Computed values

[LDA] AlIrY (space group #189): density of states within about 0.2 eV of the Fermi level = 0.658 states/eV per atom
[MACE-MPA-0 (machine-learned potential)] Ca4SbSe2Cl (space group I4/mmm), on the lattice of Ca4AsSe2Cl: elastic constant C44 = 21.44 GPa, Poisson's ratio (Hill average) = 0.251, longitudinal speed of sound in a polycrystal = 5.020 km/s, transverse speed of sound in a polycrystal = 2.893 km/s, elastic Debye temperature = 320.4 K
[HISS+SOC] SnLa2O2 (space group #139): density of states within about 0.2 eV of the Fermi level = 0.194 states/eV per atom
[PBEsol] MnTi2F9 (space group #164) (remark: without LO-TO splitting): highest zone-center phonon = 655 cm⁻¹
[r2SCAN0] Cd2SnSiAs4 (space group C2): calculated band gap = 1.74 eV
[PET-OMat-S (machine-learned potential)] PdHf2Sb3 (space group #115): bulk modulus = 95 GPa
[HSEsol] Ga7Ti (space group #225): volume = 16.2 Å³ per atom
[PBEsol] WRbCsO4 (space group #82): static dielectric constant = 4.3
[rVV10] MoSe2 (molybdenum diselenide) (space group #12), at p = 1 GPa: volume = 21.1 Å³ per atom
[mBJ] HfSiO4 (hafnium silicate) (space group #65), fixed TiSiO4 cell: electron effective mass = 0.70 electron masses
[r2SCAN] Co3Mo2Si4 (space group #44), +1.2% isotropic strain within the (001) plane: longest distance from Mo to its first shell of neighbours = 2.394 Å, strain normal to the (001) plane = -0.981 %
[SevenNet-l3i5 (machine-learned potential)] Ni4CoPd (space group #47): volume = 11.6 Å³ per atom
[PET-OMat-S (machine-learned potential)] CoRb2F4 (space group #139), -1% axial strain in the [110] direction: volume = 17.5 Å³ per atom
[HSE06+D3] C6H12Se2 (space group #2), at p = 2 GPa: calculated band gap = 2.59 eV
[HSE06] Np2S5 (space group P42/nmc) (remark: doubtful: the k-mesh, or the interpolation on it, may be too coarse): magnetic moment = 0.86 μB per atom
[PET-OMat-S (machine-learned potential)] CoZr3Si3 (space group #12): lowest optical phonon at the zone centre (negative if imaginary) = 94.18 cm⁻¹